First-principles data

* amorphous SiO2 with 4.1 OH per nm², bis(ethylcyclopentadienyl)ruthenium adsorbed on a full inhibitor layer of methanesulfonic acid (bound by MeSO3H + OH* → CH3SO3* + H2O; 3.4 per nm²), less one molecule per cell,, 1.45 nm² cell, gas at 10 Pa: transition-state theory on r²SCAN+rVV10 (remark: not checked against measurements; one patch of a glass that a learned potential made; the slab has a lower form; with estimated vibrations) log10 θ$_{eq}$ of the intact molecule at 250 °C, neglecting reactions -6.8
* amorphous Si3N4 with 4.3 NH2 and 4.3 NH per nm², 2,2,6,6-tetramethyl-3,5-heptanedione (enol) adsorbed, 2.33 nm² cell, gas at 10 Pa: transition-state theory on optB88-vdW//r²SCAN+rVV10 (remark: not checked against measurements; one patch of a glass that a learned potential made; the slab has a lower form) log10 θ$_{eq}$ of the intact molecule at 250 °C, neglecting reactions -5.0